Formula, Space group, Functional, Shear modulus (Hill average) [GPa], Young's modulus (Hill average) [GPa], Highest zone-centre vibration of the computed cell [cm⁻¹], Energy of mixing from Hg2SSe and Zn2SSe in the I-42d structure [meV/atom], Poisson's ratio (Hill average), Longitudinal speed of sound in a polycrystal [km/s]
ZnHg₃S₂Se₂, "C2, monoclinic", PBEsol, 18.07, 49.18, 290.1, 7.335, 0.361, 3.380